Simulation summary

wurtzite cadmium sulfide [P63mc], Co(Cd) by HSE06 -> Co–S nearest-neighbour bond length for charge 0 2.35 Å, Co off-site displacement, q = 0 0.02 Å
2H-WS2 [P63/mmc], interstitial Co by HSE06 -> Co–S nearest-neighbour bond length for charge +1 2.16 Å, Co–S nearest-neighbour bond length for charge 0 2.12 Å, Co–S nearest-neighbour bond length for charge -1 2.09 Å
3R-molybdenum disulfide, Co(Mo) by HSE06 -> Co–S nearest-neighbour bond length for charge 0 2.41 Å, Co off-site displacement, q = 0 0.08 Å, Co–S nearest-neighbour bond length for charge -1 2.40 Å, Co off-site displacement, q = -1 0.05 Å, Co–S nearest-neighbour bond length for charge -2 2.40 Å, Co off-site displacement, q = -2 0.02 Å